{"compound": "columbium", "system": "(110) surface plane, 9.4 Å film", "method": "DFT-PBE", "mean distance to the closest neighbouring atom [Å]": 2.766, "z_max − z_min of the slab's atomic positions [Å]": 6.801, "shortest interatomic distance d_min [Å]": 2.766}